With DFT (LDA), we obtain for Hf replacing vanadium in cubic Nb₂VMo intermetallic [F4̄3m] (1/8 substitution) (remark: doubtful: it includes the strain energy of another functional's geometry) a substitution energy E_sub of 0.25 eV.

Calculations on Pb substituting for Zr (next to 6 N) in HfZr3CN3 [P4mm] (1 in 12) with hybrid DFT (HSE06) (remark: doubtful: it includes the strain energy of another functional's geometry) yield a substitution energy E_sub of 7.21 eV.

With DFT (r2SCAN), we obtain for Ba replacing La (6-fold site) in trigonal La₃Al₄Si₆ (lanthanum aluminum silicide) [P3̄m1] (1/12 substitution) a substitution energy E_sub of 0.84 eV.

With DFT (PBEsol), we obtain for Ba replacing Y in monoclinic YVOSe₂ [C2/m] (1/6 substitution) a substitution energy E_sub of 1.23 eV.